Computed values

Crystal  Symmetry  System  Theory  Mean outward shift of the defect site's first shell of neighbours [Å]  Largest shift of a host atom [Å]
AgH2SO5  P-1, no. 2  neutral Ag vacancy (site 2 of 2), 36 atoms per supercell  r²SCAN  0.189  0.862